Calculated properties

| Compound | Space group | Functional | Result |
|---|---|---|---|
| La2MnPd4Ge3 | P-4m2 | r2SCAN | average Bader volume of La 21.8 Å^3; average Bader volume of Mn 13.9 Å^3; average Bader volume of Pd 20.9 Å^3; average Bader volume of Ge 18.2 Å^3 |
| BaZnAm2O5 | I4/mcm | r2SCAN | average Bader volume of Ba 22.1 Å^3; average Bader volume of Zn 10.4 Å^3; average Bader volume of Am 16.8 Å^3; average Bader volume of O 12.9 Å^3 |
| Ca3NiPd8 | R-3m | r2SCAN | average Bader volume of Ca 13.3 Å^3; average Bader volume of Ni 14.8 Å^3; average Bader volume of Pd 19.9 Å^3 |
| V2BrCl3 | C2/m | r²SCAN+U+rVV10 | average Bader volume of V 11.4 Å^3; average Bader volume of Br 30.9 Å^3; average Bader volume of Cl 27.7 Å^3 |
| CsAu2UI8 | C2/m | r²SCAN+rVV10 | average Bader volume of Cs 41.7 Å^3; average Bader volume of Au 29.8 Å^3; average Bader volume of U 20.3 Å^3; average Bader volume of I 46.6 Å^3 |
| KSbSe2 | P-1 | r²SCAN+rVV10 | average Bader volume of K 21.0 Å^3; average Bader volume of Sb 27.3 Å^3; average Bader volume of Se 36.3 Å^3 |
| SnTaF7 | P21/m | r2SCAN | average Bader volume of Sn 20.0 Å^3; average Bader volume of Ta 8.6 Å^3; average Bader volume of F 13.6 Å^3 |
| CaV2O5 | Pmmn | r²SCAN+U | average Bader volume of Ca 11.8 Å^3; average Bader volume of V 7.8 Å^3; average Bader volume of O 14.5 Å^3 |
| Sr2TeF2 | I4/mmm | r2SCAN | average Bader volume of Sr 18.1 Å^3; average Bader volume of Te 48.4 Å^3; average Bader volume of F 14.8 Å^3 |
| La2Ni3Sb4 | P-4m2 | r2SCAN | average Bader volume of La 23.1 Å^3; average Bader volume of Ni 15.3 Å^3; average Bader volume of Sb 27.6 Å^3 |
| NiRuGa2 | Fm-3m | r2SCAN | average Bader volume of Ni 11.9 Å^3; average Bader volume of Ru 16.7 Å^3; average Bader volume of Ga 11.2 Å^3 |
| SrLa4Ag5 | P4/mmm | r2SCAN | average Bader volume of Sr 21.7 Å^3; average Bader volume of La 24.9 Å^3; average Bader volume of Ag 32.1 Å^3 |
| Sr2ZnH6 | P-3m1 | r2SCAN | average Bader volume of Sr 17.8 Å^3; average Bader volume of Zn 11.9 Å^3; average Bader volume of H 9.2 Å^3 |
| Sr2PdRhN2 | Pmmm | r2SCAN | average Bader volume of Sr 17.7 Å^3; average Bader volume of Pd 24.1 Å^3; average Bader volume of Rh 25.0 Å^3; average Bader volume of N 13.5 Å^3 |
| Ba4Mg3Ag | P4/mmm | r2SCAN | average Bader volume of Ba 35.0 Å^3; average Bader volume of Mg 45.6 Å^3; average Bader volume of Ag 42.0 Å^3 |
| body-centered cubic Rb | - | r2SCAN | average Bader volume of Rb 94.8 Å^3 |
| Cs4AtBr3 | Cmmm | r²SCAN+rVV10 | average Bader volume of Cs 41.6 Å^3; average Bader volume of At 66.4 Å^3; average Bader volume of Br 49.9 Å^3 |
| Ag3In2Ga5 | C2/c | r2SCAN | average Bader volume of Ag 20.2 Å^3; average Bader volume of In 23.1 Å^3; average Bader volume of Ga 17.9 Å^3 |
| AuPClF3 | Pnma | r²SCAN+rVV10 | average Bader volume of Au 25.8 Å^3; average Bader volume of P 7.1 Å^3; average Bader volume of Cl 28.9 Å^3; average Bader volume of F 15.0 Å^3 |
| SrCa5Zn6 | Cmmm | r2SCAN | average Bader volume of Sr 20.8 Å^3; average Bader volume of Ca 15.7 Å^3; average Bader volume of Zn 33.9 Å^3 |
| CeGdPt6 | P4/mmm | r2SCAN | average Bader volume of Ce 15.5 Å^3; average Bader volume of Gd 14.0 Å^3; average Bader volume of Pt 18.6 Å^3 |
| Na5LiNi2(CO3)2(PO4)2 | Pm | r²SCAN+U | average Bader volume of Na 8.2 Å^3; average Bader volume of Li 3.7 Å^3; average Bader volume of Ni 9.4 Å^3; average Bader volume of C 3.5 Å^3; average Bader volume of P 2.8 Å^3; average Bader volume of O 15.4 Å^3 |
| Sc2Ni6C | Fm-3m | r2SCAN | average Bader volume of Sc 9.6 Å^3; average Bader volume of Ni 12.9 Å^3; average Bader volume of C 8.3 Å^3 |
| Sr2Pt6GeP | Pmmn | r2SCAN | average Bader volume of Sr 17.2 Å^3; average Bader volume of Pt 22.3 Å^3; average Bader volume of Ge 15.2 Å^3; average Bader volume of P 13.7 Å^3 |
| Zr5TaRu6 | Immm | r2SCAN | average Bader volume of Zr 12.9 Å^3; average Bader volume of Ta 14.5 Å^3; average Bader volume of Ru 20.9 Å^3 |
| Sc2PtGe2 | P4/mbm | r2SCAN | average Bader volume of Sc 11.5 Å^3; average Bader volume of Pt 25.6 Å^3; average Bader volume of Ge 19.9 Å^3 |
| GaNb2Te4 | C2/m | r²SCAN+rVV10 | average Bader volume of Ga 20.9 Å^3; average Bader volume of Nb 15.8 Å^3; average Bader volume of Te 32.7 Å^3 |
| MnAl10 | Fd-3m | r2SCAN | average Bader volume of Mn 21.7 Å^3; average Bader volume of Al 16.0 Å^3 |
| Sr2AgO2F | R-3m | r2SCAN | average Bader volume of Ag 28.6 Å^3; average Bader volume of Sr 18.1 Å^3; average Bader volume of O 16.9 Å^3; average Bader volume of F 16.6 Å^3 |
| C4H6O6 | P21 | r²SCAN+rVV10 | average Bader volume of C 5.3 Å^3; average Bader volume of H 3.0 Å^3; average Bader volume of O 15.5 Å^3 |
| Y8NiTe4Se3 | R-3m | r²SCAN+rVV10 | average Bader volume of Y 16.7 Å^3; average Bader volume of Ni 31.4 Å^3; average Bader volume of Te 40.0 Å^3; average Bader volume of Se 32.4 Å^3 |
| B2 TmSb | - | r²SCAN+rVV10 | average Bader volume of Tm 17.4 Å^3; average Bader volume of Sb 34.3 Å^3 |